Computed values

compound; system; theory; remark; result
the aqueous cleavage of the Si-H bond of Si(SiH3)2(OH)-H (a cluster model of silicon) by HF; 3 further explicit waters, etchant at 1 mol/L, associative path; PBE0-D3(BJ)/SMD//B3LYP-D4; this method missed its lab check; "Gibbs energy of the reactant complex relative to the separated reactants (25 °C) 15.1 kJ/mol; Gibbs energy of the intermediate relative to the separated reactants (adduct, 25 °C) 62.6 kJ/mol; Gibbs energy of the second transition state relative to the separated reactants (Si-H breaks and H transfer, 25 °C) 59.3 kJ/mol; Gibbs energy of the product complex relative to the separated reactants (25 °C) -58.1 kJ/mol"
Al-O cleavage reaction in the wet etch of Al silicate by aqueous H2PO4⁻ (model cluster Al(OH)2(H2O)-OSi(OH)3); 3 further explicit waters, etchant at 1 mol/L, a path on which the metal first binds the new group; PBE0-D3(BJ)/SMD//B3LYP-D4; "this method missed its lab check; includes the metal's uptake of water; the metal may hold too few waters; forms with a further bridge, which can be much lower, were left out"; "Gibbs energy of the reactant complex relative to the separated reactants (25 °C) -37.9 kJ/mol; Gibbs energy of the first transition state relative to the separated reactants (Al-O forms and H transfer, 25 °C) -7.8 kJ/mol; Gibbs energy of the first intermediate relative to the separated reactants (with the bond whole and a new group other than water on the metal, 25 °C) -66.6 kJ/mol; Gibbs energy of the second intermediate relative to the separated reactants (with the bond whole and a new group other than water on the metal, 25 °C) -26.9 kJ/mol; Gibbs energy of the third transition state relative to the separated reactants (Al-O breaks, 25 °C) -18.6 kJ/mol; Gibbs energy of the product complex relative to the separated reactants (25 °C) -48.4 kJ/mol"
aqueous oxidation of the Si-Si bond of SiH(OSiH3)2-SiH3 (a cluster model of silicon's native oxide) by HO2⁻; 3 further explicit waters, etchant at 1 mol/L, multistep oxidation; r2SCAN-D4/SMD//B3LYP-D4; this method missed its lab check; "Gibbs energy of the reactant complex relative to the separated reactants (25 °C) 27.5 kJ/mol; Gibbs energy of the intermediate relative to the separated reactants (adduct, 25 °C) -13.5 kJ/mol; Gibbs energy of the second transition state relative to the separated reactants (Si-O forms, Si-Si breaks and O-O breaks, 25 °C) -10.6 kJ/mol; Gibbs energy of the product complex relative to the separated reactants (25 °C) -549.2 kJ/mol"
aqueous silicon nitride etch step in which water breaks the Si-N bond of the model cluster Si(NH2)2(OH)-NHSiH3 with the help of ethylene diamine; 3 further explicit waters, etchant at 1 mol/L, associative path; LC-ωPBE-D3(BJ)/SMD//B3LYP-D4; this method missed its lab check; "Gibbs energy of the reactant complex relative to the separated reactants (25 °C) 12.0 kJ/mol; Gibbs energy of the first transition state relative to the separated reactants (Si-O forms and H transfer, 25 °C) 49.4 kJ/mol; Gibbs energy of the first intermediate relative to the separated reactants (adduct, 25 °C) 40.0 kJ/mol; Gibbs energy of the second transition state relative to the separated reactants (H transfer, 25 °C) 59.9 kJ/mol; Gibbs energy of the second intermediate relative to the separated reactants (adduct, 25 °C) 0.4 kJ/mol; Gibbs energy of the third transition state relative to the separated reactants (2 H transfers, 25 °C) 45.4 kJ/mol"
H2O2-mediated oxidation of the Si–Si bond of Si(GeH3)(SiH3)(OH)-SiH3 (a molecular model of SiGe) in water; 3 further explicit waters, etchant at 1 mol/L, multistep oxidation; ωB97M-V/C-PCM//B3LYP-D4; this method missed its lab check; "Gibbs energy of the reactant complex relative to the separated reactants (25 °C) 26.2 kJ/mol; Gibbs energy of the intermediate relative to the separated reactants (adduct, 25 °C) 78.2 kJ/mol; Gibbs energy of the second transition state relative to the separated reactants (Si-O forms, Si-Si breaks, O-O breaks and 2 H transfers, 25 °C) 113.5 kJ/mol; Gibbs energy of the product complex relative to the separated reactants (25 °C) -504.3 kJ/mol"
Si(OH)3-NH2 + H2O reaction in aqueous solution (Si–N cleavage, silicon nitride cluster model); 3 further explicit waters, in pure water, associative path; r2SCAN-D4/SMD//B3LYP-D4; this method missed its lab check; "Gibbs energy of the reactant complex relative to the separated reactants (25 °C) 1.8 kJ/mol; Gibbs energy of the first transition state relative to the separated reactants (Si-O forms and 2 H transfers, 25 °C) 35.9 kJ/mol; Gibbs energy of the intermediate relative to the separated reactants (adduct, 25 °C) -15.4 kJ/mol; Gibbs energy of the second transition state relative to the separated reactants (Si-N breaks, 25 °C) 0.5 kJ/mol; Gibbs energy of the product complex relative to the separated reactants (25 °C) -51.3 kJ/mol"
acid hydrolysis of the Ti–O bond in the TiO2 cluster model TiF3-OTi(OH)3 by aqueous H3O⁺; 3 further explicit waters, etchant at 1 mol/L, hydrolysis; ωB97M-V/SMD//B3LYP-D4; "this method missed its lab check; probably too high, as the hydronium must stay beside the bond; includes the metal's uptake of water; the metal may hold too few waters; forms with a further bridge, which can be much lower, were left out"; "Gibbs energy of the reactant complex relative to the separated reactants (25 °C) -15.9 kJ/mol; Gibbs energy of the transition state relative to the separated reactants (Ti-O breaks, 25 °C) 41.5 kJ/mol; Gibbs energy of the product complex relative to the separated reactants (25 °C) 35.2 kJ/mol"
the aqueous cleavage of the Si-N bond of Si(NH2)2F-NHSiH3 (a cluster model of silicon nitride) by water; 1 further explicit water, in pure water, associative path; PBE0-D3(BJ)/SMD//B3LYP-D4; this method missed its lab check; "Gibbs energy of the reactant complex relative to the separated reactants (25 °C) 12.1 kJ/mol; Gibbs energy of the first transition state relative to the separated reactants (Si-O forms and 2 H transfers, 25 °C) 63.8 kJ/mol; Gibbs energy of the first intermediate relative to the separated reactants (adduct, 25 °C) -28.8 kJ/mol; Gibbs energy of the second intermediate relative to the separated reactants (adduct, 25 °C) 36.0 kJ/mol; Gibbs energy of the third intermediate relative to the separated reactants (adduct, 25 °C) 21.7 kJ/mol; Gibbs energy of the fourth transition state relative to the separated reactants (Si-N breaks, 25 °C) 32.5 kJ/mol"
Ti–N bond scission by HF(aq) in the Ti(OH)3-NHTi(OH)3 cluster model of an oxidized Ti nitride surface; 3 further explicit waters, etchant at 1 mol/L, a path on which the metal first binds the new group; ωB97M-V/C-PCM//B3LYP-D4; "this method missed its lab check; includes the metal's uptake of water; the metal may hold too few waters; forms with a further bridge, which can be much lower, were left out"; "Gibbs energy of the reactant complex relative to the separated reactants (25 °C) -34.6 kJ/mol; Gibbs energy of the first transition state relative to the separated reactants (Ti-F forms, 25 °C) -21.4 kJ/mol; Gibbs energy of the intermediate relative to the separated reactants (with the bond whole and a new group other than water on the metal, 25 °C) -47.5 kJ/mol; Gibbs energy of the second transition state relative to the separated reactants (Ti-N breaks, 25 °C) -37.9 kJ/mol; Gibbs energy of the product complex relative to the separated reactants (25 °C) -117.9 kJ/mol"
the aqueous cleavage of the Sn-N bond of Sn(OH)3-NHSn(OH)3 (a cluster model of the oxidised surface of a nitride of Sn) by HF; 3 further explicit waters, etchant at 1 mol/L, a path on which the metal first binds the new group; ωB97M-V/SMD//B3LYP-D4; "this method missed its lab check; includes the metal's uptake of water; the metal may hold too few waters; forms with a further bridge, which can be much lower, were left out"; "Gibbs energy of the reactant complex relative to the separated reactants (25 °C) -85.8 kJ/mol; Gibbs energy of the first transition state relative to the separated reactants (Sn-F forms, Sn-O breaks and H transfer, 25 °C) -70.7 kJ/mol; Gibbs energy of the intermediate relative to the separated reactants (with the bond whole and a new group other than water on the metal, 25 °C) -116.3 kJ/mol; Gibbs energy of the second transition state relative to the separated reactants (Sn-N breaks, 25 °C) -60.6 kJ/mol; Gibbs energy of the product complex relative to the separated reactants (25 °C) -114.9 kJ/mol"
Si–N bond cleavage in the silicon nitride cluster model Si(OH)3-NH2 by HF with acetic acid in aqueous solution; 3 further explicit waters, etchant at 1 mol/L, its parts already together, associative path; ωB97M-V/SMD//B3LYP-D4; this method missed its lab check; "Gibbs energy of the reactant complex relative to the separated reactants (25 °C) -9.9 kJ/mol; Gibbs energy of the first transition state relative to the separated reactants (Si-F forms, 25 °C) 1.8 kJ/mol; Gibbs energy of the intermediate relative to the separated reactants (adduct, 25 °C) -47.4 kJ/mol; Gibbs energy of the second transition state relative to the separated reactants (Si-N breaks, 25 °C) -33.8 kJ/mol; Gibbs energy of the product complex relative to the separated reactants (25 °C) -77.3 kJ/mol"
HF2⁻-mediated Si–N bond breaking in the SiF3-N(SiH3)2 cluster model of silicon nitride in water; 3 further explicit waters, etchant at 1 mol/L, associative path; LC-ωPBE-D3(BJ)/SMD//B3LYP-D4; this method missed its lab check; "Gibbs energy of the reactant complex relative to the separated reactants (25 °C) 33.4 kJ/mol; Gibbs energy of the first intermediate relative to the separated reactants (adduct, 25 °C) -18.4 kJ/mol; Gibbs energy of the second transition state relative to the separated reactants (Si-F forms and H transfer, 25 °C) 14.4 kJ/mol; Gibbs energy of the second intermediate relative to the separated reactants (adduct, 25 °C) -1.5 kJ/mol; Gibbs energy of the third transition state relative to the separated reactants (2 H transfers, 25 °C) 2.0 kJ/mol; Gibbs energy of the third intermediate relative to the separated reactants (adduct, 25 °C) -60.5 kJ/mol"
aqueous cleavage of the Si-Si bond of SiH3-SiH3 (a cluster model of silicon) by acid hydrolysis with H3O⁺; 3 further explicit waters, etchant at 1 mol/L, direct path with no adduct; PBE0-D3(BJ)/SMD//B3LYP-D4; "this method missed its lab check; probably too high, as the hydronium must stay beside the bond"; "Gibbs energy of the reactant complex relative to the separated reactants (25 °C) 30.5 kJ/mol; Gibbs energy of the transition state relative to the separated reactants (Si-O forms, Si-Si breaks and 2 H transfers, 25 °C) 167.6 kJ/mol; Gibbs energy of the product complex relative to the separated reactants (25 °C) -15.1 kJ/mol"
aqueous cleavage of the Ge-Ge bond of Ge(GeH3)(OH)2-GeH3 (a cluster model of germanium) by two HF; 3 further explicit waters, etchant at 1 mol/L, its parts already together, associative path; ωB97M-V/SMD//B3LYP-D4; this method missed its lab check; "Gibbs energy of the reactant complex relative to the separated reactants (25 °C) 21.8 kJ/mol; Gibbs energy of the intermediate relative to the separated reactants (adduct, 25 °C) 52.6 kJ/mol; Gibbs energy of the second transition state relative to the separated reactants (Ge-Ge breaks and 3 H transfers, 25 °C) 144.6 kJ/mol; Gibbs energy of the product complex relative to the separated reactants (25 °C) -5.7 kJ/mol"
the aqueous cleavage of the Nb-N bond of NbO(OH)2-NHNbO(OH)2 (a cluster model of the oxidised surface of a nitride of Nb) by HF with H3O⁺; 3 further explicit waters, etchant at 1 mol/L, its parts already together, a path on which the metal first binds the new group; ωB97M-V/C-PCM//B3LYP-D4; "this method missed its lab check; includes the metal's uptake of water; the metal may hold too few waters; forms with a further bridge, which can be much lower, were left out"; "Gibbs energy of the reactant complex relative to the separated reactants (25 °C) -63.2 kJ/mol; Gibbs energy of the first transition state relative to the separated reactants (Nb-F forms and H transfer, 25 °C) -70.0 kJ/mol; Gibbs energy of the intermediate relative to the separated reactants (with the bond whole and a new group other than water on the metal, 25 °C) -142.8 kJ/mol; Gibbs energy of the second transition state relative to the separated reactants (Nb-N breaks, 25 °C) -89.9 kJ/mol; Gibbs energy of the product complex relative to the separated reactants (25 °C) -205.1 kJ/mol"
the aqueous cleavage of the Si-N bond of Si(NH2)3-NHSi(NH2)3 (a cluster model of silicon nitride) by water; 3 further explicit waters, in pure water, associative path; r2SCAN-D4/SMD//B3LYP-D4; this method missed its lab check; "Gibbs energy of the reactant complex relative to the separated reactants (25 °C) -4.9 kJ/mol; Gibbs energy of the first transition state relative to the separated reactants (Si-O forms, 25 °C) 60.0 kJ/mol; Gibbs energy of the first intermediate relative to the separated reactants (adduct, 25 °C) -16.8 kJ/mol; Gibbs energy of the second transition state relative to the separated reactants (2 H transfers, 25 °C) 12.9 kJ/mol; Gibbs energy of the second intermediate relative to the separated reactants (adduct, 25 °C) -4.9 kJ/mol; Gibbs energy of the third transition state relative to the separated reactants (Si-N breaks, 25 °C) 11.8 kJ/mol"